Calculated properties

PBEsol ΔSCF on r²SCAN+rVV10 geometries run on amorphous SiO2 with 4.1 OH per nm², C atom (in C6H16NSi; bonded to 3 H and Si; one of 2 alike) of the adsorbed product of the step O-H* + SiMe3(NEt2) → O-SiMe2(NEt2)* + CH4, coverage 0.69 per nm² (remark: not checked against measurements; one small patch, and a learned potential made the glass; the surface is metastable, as it has a lower form; the product may have lower forms) finished: core-level C 1s binding-energy shift (relative to C bonded to 3 H and Si in gaseous SiMe3(NEt2)) = 0.15 eV
HSE06 ΔSCF on r²SCAN+rVV10 geometries run on bare (-111) surface of monoclinic HfO2, N atom (in C4H12HfN2; bonded to 2 C and Hf) of the adsorbed product of the step Hf(NMe2)3* → Hf(NMe2)2* + NMe2* (earlier: Hf(NMe2)4 dissociates at its bond to NMe2), coverage 0.76 per nm² (remark: its lab check passed, but had no case like this; the product may have lower forms) finished: N 1s binding energy (referenced to the vacuum level of the adsorbate-free surface, calibrated to one measured line) = 402.77 eV